Simulation summary

Within GFN1-xTB (tight binding), ordered W0.5Mo0.5S2 in Pm (+1% biaxial strain in the (001) plane, other dimensions held) (remark: doubtful) is found to have an electron effective mass of 0.72 m_e. Sn3GeO8 in C2/m was studied in PBE, where its electron effective mass equals 0.17 m_e. Within PBE, Ge3SiO8 in C2 (+1.6% biaxial strain in the (010) plane, other dimensions held) is found to have an electron effective mass of 0.53 m_e. Within r2SCAN, ordered Ga0.5Al0.5As0.5Sb0.5 in R3m is found to have an electron effective mass of 0.22 m_e. HfSiO4 in Fmmm (-2.4% uniaxial strain along [010]) was studied in PBEsol, where its electron effective mass equals 0.76 m_e. ordered MgS0.8Se0.2 in R3m was studied in LAK, where its electron effective mass equals 0.28 m_e. Within PBEsol, B3PSb2 in P3m1 (+1% biaxial strain in the (0001) plane) is found to have an electron effective mass of 0.36 m_e. hexagonal diamond Si (+1% biaxial strain in the (10-10) plane, other dimensions held) was studied in SCC-DFTB (tight binding), where its electron effective mass equals 0.09 m_e. When unstrained Si (phase not stated) is measured, the electron mass is 0.19 m_e (smallest effective mass).